{"formula": "α-GeTe", "sg": "R3m, #160", "case": "Ar interstitial", "xc": "r2SCAN+rVV10", "remark": "the guest may have taken a host atom's site", "distance from the Ar atom to its nearest neighbour, Ge (charge 0) [Å]": 3.06, "distance from the Ar atom to its nearest neighbour, Te (charge -2) [Å]": 3.21}